DFT results

With r²SCAN+rVV10, we obtain for antipolar orthorhombic Pbca HfO<sub>2</sub> with a lanthanum cation fraction of 6.25% and a compensating oxygen-vacancy concentration of 1.56% of O sites (film constrained in plane to the (001) net of the polar phase, biaxially strained by -3%, own lowest-energy orientation, alloy modeled by one Hf<sub>30</sub>La<sub>2</sub>O<sub>63</sub> SQS) an average Bader charge of La of 2.13 e, an average Bader charge of Hf of 2.72 e and an average Bader charge of O of -1.36 e.

With r²SCAN+rVV10, we obtain for lanthanum-doped o-Hf<sub>0.75</sub>Zr<sub>0.25</sub>O<sub>2</sub> (Pbcn), dopant content 6.25% of cation sites, compensating oxygen-vacancy content 1.56% of oxygen sites (zero stress, one Hf<sub>23</sub>Zr<sub>7</sub>La<sub>2</sub>O<sub>63</sub> special quasirandom structure (SQS)) an average Bader charge of La of 2.16 e, an average Bader charge of Hf of 2.73 e, an average Bader charge of Zr of 2.69 e and an average Bader charge of O of -1.36 e.